First-principles data

Within ωB97M-V//ωB97X-D3(BJ), gaseous PtO(OH) (name: hydroxooxoplatinum) is found to have a Pt 5d character of the added electron's orbital in the geometry-optimised anion of 58 %, an O 2p character of the added electron's orbital in the geometry-optimised anion of 41 % and a root-mean-square radius of the excess electron's orbital at the optimized anion geometry of 1.5 angstrom.